[PBEsol] iridium, (110) surface plane, 8.2 Å thin film: density of states within about 0.2 eV of the Fermi energy = 1.173 states/eV per atom
[PBEsol] C₂GeSi₃ in I4̄m2, (100) surface plane, 4.9 Å thin film: density of states within about 0.2 eV of the Fermi energy = 0.296 states/eV per atom
[PBEsol] MoN₂W in Imm2, (100) surface plane, 7.1 Å thin film: density of states within about 0.2 eV of the Fermi energy = 0.652 states/eV per atom
[BLYP] Cu3Au-type Pt₃V, (111) surface plane, 6.7 Å thin film: density of states within about 0.2 eV of the Fermi energy = 1.263 states/eV per atom, spin polarisation of the electronic states near the Fermi level = 46.08 %, maximum spin magnetic moment on a single atom = 1.581 Bohr magnetons